| Compound | Space group | System | Method | Remark | Result |
|---|---|---|---|---|---|
| thermal ALD of Ru on Ru(0001) from Ru(C6H6)(tmm), then chd | - | doses: 10 Pa for 2 s then 100 Pa for 10 s, with 5 s purges, chd: 1,3-cyclohexadiene, tmm: trimethylenemethane | a mean-field microkinetic model on rev-vdW-DF2 (worse than guessing on published processes) | this model missed its lab check; the model has no sink for the precursor's carbon, so any that stays limits growth; no growth of Ru, with solid C favoured; that may be false, as this functional puts deposition too far uphill | net Ru growth per cycle (200 °C) 0.00 atoms/nm²; net Ru growth per cycle (400 °C) 0.00 atoms/nm² |
| theta-Al₂O₃ | - | magnesium-vacancy pair (Mg(Al)–V(Al)), at the lowest point of the migration energy curve | DFT-HSE06 | a rival form or path lies close; the pair may not be bound; not checked against measurements | lowest principal value of the elastic dipole (positive if it expands the crystal) (charge -4, Fermi level at the valence band top) -7.1 eV; middle principal value of the elastic dipole (positive if it expands the crystal) (charge -4, Fermi level at the valence band top) 8.1 eV; highest principal value of the elastic dipole (positive if it expands the crystal) (charge -4, Fermi level at the valence band top) 19.6 eV |
| reaction [Cu(H₂O)₆]²⁺ + NH₂OH ⇌ [Cu(NH₂OH)(H₂O)₅]²⁺ + H₂O in aqueous solution | - | ligand, in any protonation state: hydroxylamine | LC-ωPBE-D3(BJ)/SMD//B3LYP-D4 with no outer waters | the same calculation in ωB97M-V/SMD missed its lab check; the method's mean absolute error on like measurements is 8.8 log units | log10 of the binding constant at 25 °C 6.5 |
| clean (100) surface of TiN | - | Cl atom (bonded to Ti of the surface) of reacted HCl (split into Cl (on Ti) and H (on Ti)), at a coverage of 0.86/nm² | r2SCAN ΔSCF on r2SCAN+rVV10 geometries | not checked against measurements; other products may be lower | core-level Cl 2p3/2 binding-energy shift (relative to Cl bonded to H in gaseous HCl, after adding the adsorbate-free surface's work function) -6.64 eV; initial-state part of the Cl 2p3/2 shift (relative to Cl bonded to H in gaseous HCl, after adding the adsorbate-free surface's work function) -3.01 eV; final-state (screening) part of the Cl 2p3/2 shift (relative to Cl bonded to H in gaseous HCl, after adding the adsorbate-free surface's work function) -3.63 eV |
| an isolated pair of neutral Mg and Ru atoms | - | lowest electronic state found, relative to the separate atoms | scalar-relativistic PBE0 | not checked against measurements | interaction energy (1.8 Å apart) 2.419 eV; interaction energy (2 Å apart) 0.543 eV; interaction energy (2.2 Å apart) -0.207 eV; interaction energy (2.4 Å apart) -0.618 eV |
| α-cristobalite SiO2(101) with 4.9 Si-CH3 per nm² | - | band of the rock of CH3 bonded to Si (mixed with the motion of the slab's own bonds; 16 modes per cell), 1.6 nm² cell | DFT-PBEsol | such values missed their lab check in r2SCAN+rVV10; less sure, as it couples to atoms that were held | harmonic wavenumber (intensity-weighted mean) 775 cm-1 |
| HfO₂ (amorphous, 6.7 surface OH per nm²) | - | C atom (bonded to 3 H and C; one of 3 alike) of intact adsorbed AlEt3, at a coverage of 0.84/nm² | r2SCAN ΔSCF on r2SCAN+rVV10 geometries | not checked against measurements; one small patch, and a learned potential made the glass | core-level C 1s binding-energy shift (relative to C bonded to 3 H and C in gaseous AlEt3) -1.63 eV; initial-state part of the C 1s shift (relative to C bonded to 3 H and C in gaseous AlEt3) -0.58 eV; final-state (screening) part of the C 1s shift (relative to C bonded to 3 H and C in gaseous AlEt3) -1.05 eV |
| V2AlC | P63/mmc | Cu migration by the interstitial mechanism | DFT-r2SCAN | - | magnetic moment of Cu (in the lowest state) 0.0 μB; relaxation volume (in the lowest state) 11.4 Å³; shortest Cu-Al distance (in the lowest state) 2.14 Å; shortest Cu-V distance (in the lowest state) 2.69 Å |
| gas-phase dissociation guan⁺ (rearranged) → (CH3)2CHNC(N(CH3)2)NC(CH3)2⁺ + H | - | parent molecule: the neutral radical of the N,N'-diisopropyl-2-dimethylamidoguanidinato ligand | ωB97M-V//ωB97X-D3(BJ) | not checked against measurements | dissociation energy at 0 K 2.88 eV |
| H–N bond scission of NH* to H* + N* over Mo(321) | - | - | r2SCAN+rVV10//rev-vdW-DF2 | not checked against measurements | reaction energy (each species adsorbed separately) -0.31 eV |
| O/Co(0001) adsorption system (θ_O = 1/4 ML) | - | - | RPBE | the added element's arrangement is assumed | work function 5.34 eV |
| InGaZnO₄ (amorphous) | - | O atom (bonded to 1 In and 2 Ga; 1.96 Å from the defect) at an O vacancy holding two H (charge +2; as one H on metal and a hydroxyl; the missing O was bonded to 1 In and 2 Ga; nearest metals Ga at 1.9 Å, Ga at 2.1 Å, In at 2.3 Å, Zn at 2.9 Å and Zn at 3.1 Å) | HSE06 on r2SCAN geometries | such values missed their lab check; a learned potential made the glass; includes a lasting rearrangement of the glass | quadrupole coupling C_Q of ¹⁷O 5.30 MHz |
| CFBrI⁺ + Cl + 2e⁻ channel in electron ionization of gaseous CFClBrI | - | - | B2GP-PLYP-D3(BJ)//ωB97X-D3(BJ) | this method's mean absolute error is over its lab check's limit | thermochemical threshold energy at 0 K 10.84 eV |
| cubic GaSb | F-43m | Li_i at a (110) anti-phase boundary (APB), charge q = +1, vs. its ground-state bulk site | r2SCAN (VASP) | not checked against measurements | site energy (5.5 Å from the fault's middle, beside 4 Ga) 0.010 eV; site energy (7.6 Å from the fault's middle, beside 4 Sb) 0.102 eV |
| cubic Si | Fd-3m | B substituting for Si at the (111) coherent twin boundary, 0 charge state, dopant plus its carrier as at high doping levels, with respect to its bulk site | HSE06 on r2SCAN geometries (VASP) | not checked against measurements; the cell has little or no gap | site energy (1.2 Å from the fault's middle, in hexagonal stacking) 0.010 eV; site energy (2.0 Å from the fault's middle, in cubic stacking) -0.017 eV; site energy (4.3 Å from the fault's middle, in cubic stacking) -0.014 eV |
| Ge in place of one Zr atom 4.3 Å below the Si-terminated ZrSi2(021) surface | - | axes c < a < b | rev-vdW-DF2 | this method missed its lab check on pure metals; reference state: metastable, as a structure with a displaced host atom lies lower | segregation energy (from the like site 4.6 Å deep, negative if this site is favored) 0.12 eV |
| polar Pca2₁ HfO₂ containing Ni on 9.38% of cation sites together with compensating O-site vacancies on 4.69% of O sites | - | at zero stress, single quasirandom Hf₂₉Ni₃O₆₁ supercell without domain walls, tensor axes: 1 long axis, 3 along P (P = 0 in fluorite) | DFT-PBEsol | not checked against measurements; the gap is narrow, which makes responses unsure | elastic constant C11 337 GPa; elastic constant C22 340 GPa; elastic constant C33 344 GPa; elastic constant C23 117 GPa; elastic constant C13 112 GPa; elastic constant C12 135 GPa |
| wurtzite AlN | P63mc | Y on Al's site next to a vacancy of Al, net spin 2 μB at charge +1 and 3 μB at charge 0, in a metastable form at charge +1 | DFT-HSE06 | the same atoms are lower as another defect; may be a broken-symmetry spin state; the spin is unsure; such energies were too low in their lab check | vertical emission energy if radiative (electron capture at charge +1) 4.21 eV; vertical photoionization energy (electron release from charge 0) 5.50 eV; vertical emission energy if radiative (hole capture at charge 0) 0.09 eV; vertical photoionization energy (hole release from charge +1) 1.38 eV |
| one Rh atom on free-standing monolayer 1H-MoS2 with two neighbouring empty S columns | - | - | HSE06+rVV10 on r2SCAN+rVV10 geometries | not checked against measurements; leaving the opening costs more | barrier to pass through the sheet from where it lands 1.44 eV |
| gaseous WH2Cl | - | name: chlorodihydridotungsten | ωB97X-D3(BJ) | - | zero-point energy 0.355 eV |
| alpha-Si₃N₄ | P31c | silicon-site titanium, Wyckoff 6c, CN = 4 (N), d_avg = 1.74 Å | r2SCAN with HSE06 band edges | this method missed its lab check | highest stable charge 0.00 e |
| tetragonal HfCo₂Si₂ | I4/mmm | single-crystalline, (101) top surface, I ∥ [010], specularity parameter p = 0 at all surfaces | r2SCAN + a Boltzmann size-effect model | not checked against measurements; its bulk resistivity comes from a calculation that missed its lab check | square-wire resistivity at 295 K (5 nm wide) 54.7 μΩ cm; square-wire resistivity at 295 K (10 nm wide) 36.8 μΩ cm; square-wire resistivity at 295 K (20 nm wide) 27.2 μΩ cm |
| reaction Rh(cyclo[CH2CHCHCHCHCH])(EtCp)* → Rh(EtCp)* + cyclo[CH2CHCHCHCHCH]* on Rh(211) | - | - | r2SCAN+rVV10//rev-vdW-DF2 | the same calculation in rev-vdW-DF2 missed its lab check; a bond is so stretched that an adsorbate may be little more than its pieces; the slab's lower magnetic state isn't used | activation barrier from the adsorbed reactant 0.34 eV |
| isolated neutral He–Lu atom pair | - | head-on approach along the lowest potential curve found, at the stated c.m. energy | scalar-relativistic r2SCAN | not checked against measurements | distance of closest approach (at 1 eV) 1.809 Å; distance of closest approach (at 3 eV) 1.500 Å; distance of closest approach (at 10 eV) 1.202 Å; distance of closest approach (at 30 eV) 0.931 Å; distance of closest approach (at 100 eV) 0.660 Å; distance of closest approach (at 300 eV) 0.4653 Å |
| bixbyite In₂O₃ | - | nitrogen-hydrogen pair (N(O)–Hᵢ), lowest formation energy configuration for each q | DFT-HSE06 | the pair may not be bound; the supercell may bias an open shell's anisotropy; not checked against measurements | transition level above the valence band top at a hydrostatic volume change of -1.5% (+3/0) 1.026 eV; transition level above the valence band top at a hydrostatic volume change of +1.5% (+3/0) 1.136 eV; transition level above the valence band top at -2% biaxial strain in the (001) plane in the most favourable orientation (+3/0) 1.018 eV; transition level above the valence band top at +2% biaxial strain in the (001) plane in the most favourable orientation (+3/0) 1.167 eV; transition level above the valence band top at -1% strain under uniaxial stress along [110] in the most favourable orientation (+3/0) 1.074 eV; transition level above the valence band top at +1% strain under uniaxial stress along [110] in the most favourable orientation (+3/0) 1.101 eV |
| single vacancy at the (331) surface of face-centered cubic iridium | - | larger simulation cell, 180 sites, ideal bulk termination | RPBE | the same calculation in r2SCAN missed its lab check on pure metals' adatoms | migration barrier (along [-110]) 1.71 eV; migration barrier (across [-110]) 1.90 eV |
| gas-phase ion-pair formation e⁻ + TiCl3(SMe) → TiCl3⁻ + SMe⁺ + e⁻ | - | - | CCSD(T)//ωB97X-D3(BJ) | not checked against measurements; a large triples correction | thermochemical threshold energy at 0 K 10.13 eV |
| ZB InP | - | indium-site lithium, charge state -2, free-carrier scattering neglected | PBEsol (partly with r2SCAN force constants) + T-matrix and Boltzmann transport | the same calculation in r2SCAN missed its lab check on dopants that give free carriers; the defect's scattering is probably a little low; the change in the bonds probably reaches beyond the atoms calculated | lattice thermal conductivity at 300 K (1e17 defects/cm³) 50.9 W/(m K); lattice thermal conductivity at 300 K (1e18 defects/cm³) 49.2 W/(m K); lattice thermal conductivity at 300 K (1e19 defects/cm³) 38.6 W/(m K); lattice thermal conductivity at 300 K (1e20 defects/cm³) 18.9 W/(m K); lattice thermal conductivity at 300 K (1e21 defects/cm³) 7.43 W/(m K) |
| the reaction cyclo[CH(SiCl2)CHCHCHCH]* → cyclo[CH(SiCl)CHCHCHCH]* + Cl* on Si-terminated TaSi2(10-12) | - | - | harmonic transition-state theory on rev-vdW-DF2 | this method missed its lab check on barriers | log10 of the forward rate constant in s⁻¹ (200 °C) 9.8; log10 of the forward rate constant in s⁻¹ (300 °C) 10.4; log10 of the forward rate constant in s⁻¹ (400 °C) 10.8; log10 of the backward rate constant in s⁻¹ (300 °C, per site at unit coverages) 8.5 |
| C | Fd-3m | Ru on C's site | DFT-r2SCAN | the spin is unsure | unpaired electrons (charge +1) 1; unpaired electrons (charge 0) 0.0; unpaired electrons (charge -1) 1; local moment on the Ru atom (charge +1, in its PAW sphere) 0.79 μB; local moment on the Ru atom (charge -1, in its PAW sphere) 0.38 μB |
| adsorbed-state dissociation Sc(N(CH₃)₂)* → Sc* + N(CH₃)₂* on Al₃Sc(111) terminated by both Al and Sc | - | - | harmonic transition-state theory on RPBE//rev-vdW-DF2 | - | log10 of the forward rate constant in s⁻¹ (200 °C) 0.2; log10 of the forward rate constant in s⁻¹ (300 °C) 2.5; log10 of the forward rate constant in s⁻¹ (400 °C) 4.1; log10 of the backward rate constant in s⁻¹ (300 °C, per site at unit coverages) 10.7 |
| C in place of one Ti atom 1.8 Å below the Si-terminated C54-TiSi2(111) surface | - | axes a < b < c, C relaxes off the site | BEEF-vdW on rescaled rev-vdW-DF2 geometries | the same calculation in rev-vdW-DF2 missed its lab check on pure metals; the clean surface is partly reconstructed; reference state: metastable, as a structure with a displaced host atom lies lower | segregation energy (from the like site 4.7 Å deep, negative if this site is favored) -1.19 eV |